Computed values

Q: What does HSE06 ΔSCF on r²SCAN+rVV10 geometries give for an Al atom (in CH6AlN2; bonded to N and C, and to 2 O of the surface) of the adsorbed product of the step O-AlMe2* + N2H4 → O-AlMe(NHNH2)* + CH4 (earlier: AlMe3 monomer binds at O-H and loses Me as CH4) on (101)-oriented α-cristobalite SiO2 with a single-silanol surface concentration of 4.9 × 10¹⁴ cm⁻² (surface concentration Γ = 0.61 nm⁻²) (remark: not checked against measurements; the product may have lower forms)?
A: The XPS chemical shift of Al 2p3/2 with respect to Al bound to 3 C in gaseous trimethylaluminium is 0.27 eV.

Task: estimate the PBEsol on HSE06 geometries result for Hf on Ga's site next to a vacancy of Ga in β-Ga2O3 in C2/m (charge -1, spin 1/2, on the Ga site with 4 O at a mean 1.84 Å and the Ga site with 4 O at a mean 1.84 Å, about Cs symmetry, nucleus: Hf with 6 O at 2.04 to 2.08 Å, part of the defect, 3.74 Å from the atom with the most spin) (remark: this charge is never the stable one; the isotropic part lacks core polarization).
Answer: A_iso(¹⁷⁷Hf) -0.83 MHz and dipolar ¹⁷⁷Hf hyperfine coupling constant T (A∥ = a_iso + 2T) 0.08 MHz

Q: What does HSE06 ΔSCF on r²SCAN+rVV10 geometries give for a surface Zr atom (bonded to 7 O, and to O of the adsorbate; 1.7 Å below the adsorbate-free surface's top heavy atom) beside intact adsorbed Si(nPr)(OMe)3 on hydroxylated monoclinic ZrO2(-111), with 4.5 bridging OH per nm² (coverage 0.75 per nm²) (remark: its lab check passed, but had no case like this; a bond of the surface opens; less sure for a transition metal in a compound)?
A: The ΔBE(Zr 3d5/2) vs. the substrate peak is 0.35 eV.

Q: What does ωB97M-V//r²SCAN+rVV10 give for the ligand transfer F* + HCOOH → HCOO* + HF, which hands HCOO to a top In atom (originally bonded to 6 F) on InF3(01-12) (1.17 nm² cell) (remark: r2SCAN+rVV10 missed its lab check on barriers; a lower path may exist; the barrier may be largely the molecule's release from another site; the product has a lower form)?
A: The overall barrier including desorption (largest rise from any state to a later one) is 1.15 eV.